Computed values

Task: estimate the r²SCAN result for CsGaF4 [P4/mmm].
Answer: in-plane (ab) hole effective mass 3.8 m₀ and hole mass parallel to the c-axis 3.2 m₀